{"formula": "Sr4Ta2O9", "sg": "P6_3/m", "case": "holes in the valence band", "xc": "HSE06 with spin–orbit coupling", "remark": "The holes are so heavy that they may hop rather than move in bands, which the calculation assumes", "thermoelectric power at room temperature and a carrier density of 1e+18 cm⁻³ [uV/K]": 751, "thermoelectric power at room temperature and a carrier density of 1e+19 cm⁻³ [uV/K]": 552, "thermoelectric power at room temperature and a carrier density of 1e+20 cm⁻³ [uV/K]": 354, "thermoelectric power at room temperature and a carrier density of 1e+21 cm⁻³ [uV/K]": 156}
{"formula": "Na2NiO2", "sg": "Cmc2_1", "xc": "r²SCAN+U", "√⟨u_a²⟩ of Na at 298 K [Å]": 0.106, "u_rms(Na) along b at 298 K [Å]": 0.103, "rms displacement of Na along c at 298 K [Å]": 0.107, "√⟨u_a²⟩ of Ni at 298 K [Å]": 0.069, "u_rms(Ni) along b at 298 K [Å]": 0.074, "rms displacement of Ni along c at 298 K [Å]": 0.080}
{"formula": "K2PtTe2", "sg": "Immm", "case": "conduction electrons", "xc": "HSE06 with spin–orbit coupling", "thermoelectric power at 900 K and a carrier density of 1e+18 cm⁻³ [uV/K]": -676, "thermoelectric power at 900 K and a carrier density of 1e+19 cm⁻³ [uV/K]": -480, "thermoelectric power at 900 K and a carrier density of 1e+20 cm⁻³ [uV/K]": -282, "thermoelectric power at 900 K and a carrier density of 1e+21 cm⁻³ [uV/K]": -93}
{"formula": "Ga2TeS2", "sg": "Cc", "case": "evaluated at temperature T = 300 K", "xc": "r²SCAN+rVV10", "a-axis lattice thermal conductivity [W/m·K]": 4.2, "κL,b [W/m·K]": 3.5, "lattice thermal conductivity along the c axis [W/m·K]": 5.8}
{"formula": "SnSe3", "sg": "P21/m", "case": "electrons", "xc": "r²SCAN with spin–orbit coupling", "remark": "The undoped crystal's own electrons and holes change the coefficient by 10 μV/K or more up to 10²¹ per cm³ at 300 K, up to 10²¹ at 600 K and up to 10²¹ at 900 K, and the second set's often at heavier doping and lower temperature too. Those values, of which some even have their sign reversed, hang on the overlap, and on giving electrons and holes the same relaxation time. r2SCAN can close a real gap. HSE06 gives these bands no gap", "thermoelectric power at 900 K and a carrier density of 1e+18 cm⁻³ [uV/K]": 18, "thermoelectric power at 900 K and a carrier density of 1e+19 cm⁻³ [uV/K]": 17, "thermoelectric power at 900 K and a carrier density of 1e+20 cm⁻³ [uV/K]": 12, "thermoelectric power at 900 K and a carrier density of 1e+21 cm⁻³ [uV/K]": -39}
{"formula": "Fe2Al4Si5O18", "sg": "Cccm", "measured": "refractive index = 1.57 (sekaninaite, orthorhombic, at 589 nm)", "xc": "r²SCAN+U and HSE06", "remark": "has imaginary modes", "clamped-ion dielectric permittivity ε(∞)": 2.38, "refractive index (RI)": 1.54, "optical birefringence": 0.016, "sub-bandgap reflectance": 0.046, "optical polarizability [Å³ per formula unit]": 29.8, "highest polar longitudinal optical phonon frequency [1/cm]": 1234}
{"formula": "Mg4Se3S", "sg": "R3m", "case": "holes in the valence band", "xc": "HSE06 with spin–orbit coupling", "largest ratio of power factor to scattering time at room temperature [×10¹⁰ W/(m K² s)]": 6.4, "largest ratio of power factor to scattering time at 600 K [×10¹⁰ W/(m K² s)]": 19, "largest ratio of power factor to scattering time at 900 K [×10¹⁰ W/(m K² s)]": 36}
{"formula": "Ba2P2Se6", "sg": "P21/c", "case": "at 300 K", "xc": "r²SCAN+rVV10", "intragrain lattice thermal conductivity along a for a grain size of 100 nm [W/m·K]": 0.69, "κL along b in a single 100 nm grain [W/m·K]": 0.61, "κL along c in a single 100 nm grain [W/m·K]": 0.95}